DFT results

Calculations on Fe2Pt2Rh3 [C2/m] with DFT (PBEsol) (remark: not the ground state) yield a mean density of states in a window of roughly ±0.2 eV centred on EF of 1.230 states/eV per atom, a near-EF spin polarization of 1.12 % and a largest atomic spin magnetic moment of 2.929 μB.
With BEEF-vdW, we obtain for CrIr3 [Pm-3m] a Debye characteristic temperature from elastic data of 455.8 K.
Calculations on Sc3Sn [Pm-3m] with r2SCAN meta-GGA yield an incompressibility of 67 GPa.
With TM, we obtain for Co4PtTi5 [P4/mmm] a magnetic moment of 0.36 Bohr magnetons per atom.